Simulation summary

Q: What does r²SCAN, at 0 K, by one route give for tetragonal SrNbO2N (strontium niobium oxynitride) (I4cm, #108)?
A: The spontaneous polarisation is 81.5 μC/cm².

Task: estimate the r²SCAN, at 0 K, by one route result for monoclinic Pb2DyTaO6 (C2/c, #15).
Answer: spontaneous polarisation 0.0 μC/cm²

Task: estimate the rev-vdW-DF2, at 0 K, by one route result for Bi4SnTe7 (P-3m1).
Answer: spontaneous polarisation 0.0 μC/cm²

Task: estimate the vdW-DF-cx, at 0 K, by one route result for Pb2TiO4 (Imm2).
Answer: spontaneous polarisation 62.2 μC/cm²

Task: estimate the r²SCAN, at 0 K, by one route result for orthorhombic CeZr2O6 (Pca2_1, #29).
Answer: spontaneous polarisation 25.3 μC/cm²

Q: What does r²SCAN, at 0 K, by one route give for orthorhombic Li3GaSiO5 (Pna2_1, #33)?
A: The spontaneous polarisation is 86.9 μC/cm².

Task: estimate the r²SCAN+rVV10, at 0 K, by one route result for monoclinic Ag2MnZrS4 (Pm, #6).
Answer: spontaneous polarisation 28.2 μC/cm²

Q: What does r²SCAN+U, at 0 K, by one route give for rhombohedral ZnFe2GeO6 (R3, #146)?
A: The spontaneous polarisation is 106.8 μC/cm².

Task: estimate the r²SCAN, at 0 K, by one route result for orthorhombic NaBiTi2O6 (sodium bismuth titanate) (Pmm2, #25).
Answer: spontaneous polarisation 114.6 μC/cm²
Experiment gives Bi0.5Na0.5TiO3 (alloy, rhombohedral perovskite, R3c) a spontaneous polarisation of 40 μC/cm² (298 K, approximate).

Q: What does r²SCAN+rVV10, at 0 K, by one route give for monoclinic TlSbSe2 (P2_1/m, #11)?
A: The spontaneous polarisation is 0.0 μC/cm².

Q: What does r²SCAN, at 0 K, by one route give for PbAlF5 (P21/m)?
A: The spontaneous polarisation is 0.0 μC/cm².

Task: estimate the r²SCAN+rVV10, at 0 K, by one route result for monoclinic rubidium dihydrogen phosphate (P2_1/m, #11).
Answer: spontaneous polarisation 0.0 μC/cm²
In the lab, RbH2PO4 (phase not stated) shows a spontaneous polarisation of 5.6 μC/cm² (90 K).